r2SCAN+rVV10 predicts that Ru4SnN2O [#187] has a calculated electronic band gap of 0.0 eV.
HSE06 gives Ba3P2Se8 [R-3m] a calculated minimum direct energy gap of 1.385 eV.
PET-OMAD-S (machine-learned potential) predicts that the Li-Zr-Cu compound LiZrCu4 [#216] has a formation energy from the elements of -0.1 eV/atom.
LDA gives Sn2GeSi [P-4m2] a softest optical mode frequency at q = 0 (negative if unstable) of 54.52 cm⁻¹.
r2SCAN gives Ba2MgCl6 (barium magnesium chloride) [#189] a volume per atom of 26 A^3/atom.
WC predicts that TaNi2Si2 (tantalum nickel silicide) [#139] (under an applied pressure of 10 GPa) has a softest optical mode frequency at q = 0 (negative if unstable) of 155.2 cm⁻¹.
optPBE-vdW predicts that YRu2In2C (yttrium ruthenium indium carbide) [#123] has a volume per atom of 18 A^3/atom.
MACE-MPA-0 (machine-learned potential) gives GaBiO4 (gallium bismuth oxide) [#65] ([100], [001] shear strain component = +2.25%) a softest optical mode frequency at q = 0 (negative if unstable) of 115.5 cm⁻¹.